Computed values

According to r2SCAN+rVV10, the reaction Hf(MeCp)2Me(OMe) → Hf(MeCp)2(OMe)* + Me* (Hf(MeCp)2Me(OMe) = methoxo(methyl)bis(methylcyclopentadienyl)hafnium) on Ru(0001) with O adatoms occupying 25% of the hcp hollow sites in a (2×2) array (1.01 nm² cell) (remark: crowded by its periodic images) has a Bader net atomic charge of the reacting Ru at the saddle point of 0.21 e, a Bader net atomic charge of the reacting Hf at the saddle point of 2.31 e and a Bader net atomic charge of the reacting C at the saddle point of -0.47 e.